Computed values

Crystal  Space group  Case  Theory  Remark  Electron work function [eV]  lab value
HfTiSi2  P21/m  (010) surface, 7.4 Å film  GGA-PBEsol  -  3.8  -
B2CTe  No. 160  two-dimensional crystal, 2 monolayers  optB86b-vdW  doubtful  4.5  -
CdSnS2  P4/mmm  (110) surface, 8.4 Å film  GGA-PBEsol  -  4.0  -
TaNb2C3  No. 139  (001) slab, 20.0 Å thin film  DFT-LDA  -  4.0  -
Zr2N  No. 136  (100) slab, 13.4 Å thin film  GGA-PBE  -  3.3  -
TaMoSe4  -  two-dimensional crystal  GGA-PBE  -  5.4  -
Ta2VC3  Immm  (010) surface, 4.4 Å film  GGA-PBE  -  3.6  -
TiSnS4  -  (110) film, about 8 Å thick (on the ordered crystal's own axes), with Te for the outermost S  GGA-PBEsol  -  5.4  -
W4Mo  No. 12  (110) slab, 4.2 Å thin film  r²SCAN  -  4.4  -
Al  -  (110) surface slab, thickness ≈ 10 Å, Co substituted for the outermost Al  DFT-LDA  -  4.6  -
CuAu-type NaBi  -  (110) slab, 9.6 Å thin film  PBE+D3  -  3.1  -
ScVC2  No. 166  (11-20) slab, 7.7 Å thin film  GGA-PBE  -  3.8  -
CuAsN2  No. 122  (110) slab, 4.8 Å thin film  GGA-PBE  -  5.1  -
fluorite-type CoSi2  No. 225  (111) slab, 6.2 Å thin film  r²SCAN  -  5.3  CoSi2 (Fm-3m): work function = 4.62 eV (polycrystal)
TaNb5N6  No. 189  (10-10) slab, 4.4 Å thin film  GGA-PBE  -  3.8  -
NbMo2  No. 164  (10-10) slab, 7.9 Å thin film  GGA-PBEsol  doubtful: the cells may differ in a second way, such as a distortion that only some of them made, so their differences needn't come from the stated change  4.3  -
2H-AgCoO2  P63/mmc  (11-20) surface, 5.7 Å film  DFT-LDA  -  4.7  -
MnFePdSi  No. 216  (110) slab, 8.2 Å thin film  GGA-PBEsol  -  4.8  -
C54 TiGe2  No. 70  (100) slab, 3.7 Å thin film  GGA-PBEsol  -  4.1  -
IrNiSi2  No. 26  (010) slab, 6.0 Å thin film  GGA-PBE  -  4.8  -
MnP-type NiSi  No. 62  (001) slab, 8.4 Å thin film  r²SCAN  -  4.6  NiSi (Pnma): work function = 4.84 eV (approximate value)
Hf3S5Se  -  As-for-S substitution (site 1 of 2) in a sheet, doped with 5% arsenic  SCAN  -  6.4  -
YAlSi  No. 63  (110) slab, 14.8 Å thin film  GGA-PBE  -  4.0  -
Zr2PtZn  No. 99  (110) slab, 7.1 Å thin film  GGA-PBE  -  4.1  -
MnNiS2  R-3m  (10-10) surface, 3.8 Å film  DFT-LDA  -  5.3  -
TiSnS2Se2  -  Bi substituting for Sn in a sheet, 25% Bi  GGA-PBEsol  doubtful  5.8  -
BaTl2  No. 194  (10-10) slab, 18.2 Å thin film  DFT-LDA  -  3.9  -
RuIrNiSi6  No. 44  (100) slab, 3.9 Å thin film  GGA-PBE  -  4.8  -
cubic LuH2  -  (110) slab, 8.8 Å thin film  DFT-LDA  -  2.3  -
hcp Y  P63/mmc  (0001) surface, 8.4 Å film  GGA-PBEsol  -  3.4  Y (hcp, P63/mmc): work function = 3.1 eV (polycrystal)
orthorhombic PtSi  -  (001) slab, 11.9 Å thin film  GGA-PBEsol  -  4.8  PtSi (Pnma): work function = 5.4 eV (300 K)
HfSnS2Se2  No. 6  two-dimensional crystal, 1 layer thick  r²SCAN+rVV10  doubtful  6.3  -